{"compound": "RhPt2Al3", "space_group": "P4/mmm", "method": "r2SCAN", "interband ε2 (3 eV)": 9.4, "interband ε2 (5 eV)": 6.8}
{"compound": "Ta4C2N", "space_group": "R-3m", "method": "r2SCAN", "interband ε2 (0.5 eV)": 54, "interband ε2 (0.75 eV)": 33, "interband ε2 (1 eV)": 30, "interband ε2 (1.25 eV)": 25, "interband ε2 (1.5 eV)": 20, "interband ε2 (2 eV)": 22}
{"compound": "NbMnFeGa", "space_group": "F-43m", "method": "r2SCAN", "interband ε2 (3 eV)": 18, "interband ε2 (5 eV)": 12}
{"compound": "HfTiCoRh", "space_group": "F-43m", "method": "r2SCAN", "interband ε2 (3 eV)": 16, "interband ε2 (5 eV)": 16}
{"compound": "ScZr2Rh5", "space_group": "Pbam", "method": "r2SCAN", "interband ε2 (3 eV)": 20, "interband ε2 (5 eV)": 14}
{"compound": "Au2InBi", "space_group": "R-3m", "method": "r2SCAN", "interband ε2 (3 eV)": 7.2, "interband ε2 (5 eV)": 3.6}
{"compound": "Ta2Ru5Ge", "space_group": "Pbam", "method": "r2SCAN", "interband ε2 (0.5 eV)": 50, "interband ε2 (0.75 eV)": 49, "interband ε2 (1 eV)": 30, "interband ε2 (1.25 eV)": 30, "interband ε2 (1.5 eV)": 27, "interband ε2 (2 eV)": 22}
{"compound": "NbNiRuPt", "space_group": "Pmmm", "method": "r2SCAN", "interband ε2 (3 eV)": 30, "interband ε2 (5 eV)": 7.8}